First-principles data

We ran PET-OMAD-S (machine-learned potential) on ordered Mg0.5Hg0.5S (P-4m2) and found that its bulk modulus is 57 GPa.